We ran PBE0@PBE on monoclinic KHgS (C2/m, #12) and found that its computed direct band gap is 2.509 eV. We ran HSE06 on a (10-10) film of Rb2NaRhBr6 (about 13 Å thick (on the ordered crystal's own axes), with K for the outermost Rb) and found that its computed direct band gap is 3.220 eV. When tetragonal K₂CdSnS₄ (I4̄2m, #121) is calculated with HSE12s, the computed direct band gap is 3.369 eV. When Pb3Zn2S5 (C2/m) is calculated with HSEsol+SOC, the computed direct band gap is 1.097 eV and the mh* (harmonic average over directions) is 0.339 m_0. We ran rVV10 on monoclinic ZrWMoS₆ (Cm, #8) (remark: doubtful: the gap is so narrow that the bands may be crossed or inverted) and found that its computed direct band gap is 0.322 eV. When the (010) surface of CdSnAsSb (Cc) (13.4 Å film) is calculated with HSE06, the computed direct band gap is 1.007 eV. When ZrSnS4 (Pmc21) is calculated with LAK, the computed direct band gap is 1.512 eV. When a 2D slab of rhombohedral TiSn₂S₆ (R3̄, #148) (number of layers: 2) is calculated with HSE06+D3 (remark: doubtful: the cells may differ in a second way, such as a distortion that only some of them made, so their differences needn't come from the stated change), the computed direct band gap is 1.554 eV. We ran HISS on Ta2SnO6 (C2/m) and found that its computed direct band gap is 4.329 eV. When monoclinic NaTaBr₆ (C2/m, #12) is calculated with HSE06+D3, the computed direct band gap is 3.007 eV. When monoclinic Ba₂NbN₃ (C2/c, #15) is calculated with PBEsol, the computed direct band gap is 1.964 eV. When a (101)-oriented surface of tetragonal ScTe₄ (P4/mcc, #124) (9.7 Å thick layer) is calculated with PBEsol, the computed direct band gap is 0.581 eV. We ran MVS on antiferroelectric potassium cyanide and found that its computed direct band gap is 6.107 eV. We ran N12 on a (100)-oriented surface of monoclinic K₂SnBr₄ (C2/m, #12) (18.6 Å thick layer) and found that its computed direct band gap is 2.615 eV. When a (110)-oriented surface of tetragonal Na₂AgCl₃ (I4/mmm, #139) (11.1 Å thick layer) is calculated with N12-SX, the computed direct band gap is 4.098 eV. We ran HSE12 on the (100) surface of Cs2NbSeCl5 (I4mm) (7.3 Å film) and found that its computed direct band gap is 3.343 eV. When a (010)-oriented surface of monoclinic HgSbTeI (Cm, #8) (6.4 Å thick layer) is calculated with HISS, the computed direct band gap is 1.733 eV. We ran HSE06 on a (001)-oriented surface of orthorhombic KLiO (Cmce, #64) (9.6 Å thick layer) and found that its computed direct band gap is 3.188 eV. When a (110)-oriented surface of orthorhombic In₃NP₂ (Cmc2₁, #36) (7.7 Å thick layer) is calculated with HSE06, the computed direct band gap is 1.835 eV. We ran HSE06 on a (100)-oriented surface of orthorhombic MgCd₂O₃ (Cmc2₁, #36) (5.3 Å thick layer) and found that its computed direct band gap is 2.719 eV. When a (112̄0)-oriented surface of trigonal InAlSbAs (P3m1, #156) (17.3 Å thick layer) is calculated with HISS, the computed direct band gap is 1.437 eV. When a (100)-oriented surface of orthorhombic RbO₄Br (Pnma, #62) (9.4 Å thick layer) is calculated with HSE06, the computed direct band gap is 5.806 eV. When rhombohedral Ga₃Al₂P₄Sb (R3m, #160) is calculated with HSE06, the computed direct band gap is 0.736 eV. We ran HSE06 on a (010)-oriented surface of monoclinic scandium oxyfluoride (7.7 Å thick layer) and found that its computed direct band gap is 3.543 eV.